Calculated properties

Q: What does DD-PBE0 on HSE06 geometries give for a B–vacancy defect pair (B_Si–V_O) in α-quartz silica (P3_221) (charge 0, spin 1/2, about C1 symmetry, nucleus: O with 2 Si at 1.61 to 1.62 Å, 1.62 Å from the atom with the most spin, the higher in isotropic coupling's size of 2 such)?
A: The isotropic hyperfine interaction with the oxygen-17 nucleus is -90.9 MHz, the ¹⁷O axial hyperfine parameter b with A∥ = a + 2b is -7.95 MHz, the nuclear quadrupole coupling constant of ¹⁷O is -5.57 MHz and the atomic spin population (Voronoi partitioning) is 0.056 electrons.

Q: What does HSE06 give for an Y–vacancy defect pair (Y_Hf–V_O) in monoclinic hafnium oxide (charge 0, spin 1/2, on the O site with 3 Hf at a mean 2.08 Å, about C1 symmetry, nucleus: O with 3 Hf at 2.10 to 2.26 Å and 1 Y at 2.29 Å, 4.5 Å from the atom with the most spin)?
A: The isotropic hyperfine interaction with the oxygen-17 nucleus is -7.54 MHz, the ¹⁷O axial hyperfine parameter b with A∥ = a + 2b is -3.16 MHz, the nuclear quadrupole coupling constant of ¹⁷O is 1.72 MHz, the η is 0.16, the atomic spin population (Voronoi partitioning) is 0.045 electrons and the net s-electron spin within the atom's projector augmented-wave sphere is 0.001 electrons.

Q: What does DD-PBE0 on HSE06 geometries give for C on Al's site next to a vacancy of O in α-Al2O3 (R-3c) (charge 0, spin 1/2, about C1 symmetry, nucleus: O with 3 Al at 1.76 to 1.84 Å, 2.75 Å from the atom with the most spin) (remark: this charge is never the stable one)?
A: The isotropic hyperfine interaction with the oxygen-17 nucleus is -10.1 MHz, the ¹⁷O axial hyperfine parameter b with A∥ = a + 2b is -3.13 MHz, the nuclear quadrupole coupling constant of ¹⁷O is 3.78 MHz and the atomic spin population (Voronoi partitioning) is 0.020 electrons.

Task: estimate the r²SCAN on HSE06 geometries result for a Sn–vacancy defect pair (Sn_Zn–V_Zn) in wurtzite zinc oxide (P6_3mc) (charge +1, spin 1/2, about C1 symmetry, nucleus: O with 4 Zn at 1.95 to 1.99 Å, 3.02 Å from the atom with the most spin) (remark: in a test radical the isotropic part was over 25% off the all-electron value).
Answer: isotropic hyperfine interaction with the oxygen-17 nucleus -5.00 MHz and ¹⁷O axial hyperfine parameter b with A∥ = a + 2b -7.80 MHz